Simulation summary

BEEF-vdW gives Ir5NiSi6 (C2/m) a density of states within about 0.4 eV of the Fermi energy of 0.238 states/eV per atom.